Simulation summary

Compound & Symmetry & Case & Functional & Remark & Result \\
\hline
ordered In$_{0.25}$Al$_{0.75}$N & Cm, no. 8 & neutral Al monovacancy (site 1 of 3), 32-atom cell & DFT-PBE & doubtful: the moment doesn't fit the electron count, so bands are partly filled on this k-mesh & calculated largest gap near E$_{F}$ 1.055 eV; calculated electronic gap between occupied and empty levels 0.000 eV \\
W4GeSi7 & Amm2 & - & DFT-PBEsol & - & density of electronic states g(E) within roughly 0.4 eV on either side of the Fermi level 0.154 states/eV per atom \\